Computed values

SevenNet-0 (machine-learned potential) predicts that Nb<sub>2</sub>Ti<sub>4</sub>Mo<sub>3</sub> [P-3m1, trigonal] (remark: doubtful: it relaxed to a cell whose proportions differ from the given one's by over 8%) has a shear modulus (Hill average) of 23.75 GPa, a Young's modulus (Hill average) of 68.17 GPa, an elastic constant C11 of 203.7 GPa, an elastic constant C12 of 157.7 GPa, an elastic constant C13 of 159.5 GPa and an elastic constant C33 of 215.1 GPa. DFT (PBEsol) gives ScYSe<sub>3</sub> [P2<sub>1</sub>/m, monoclinic] a mean distance from the Y site to its 6 nearest neighbours of 2.853 Å.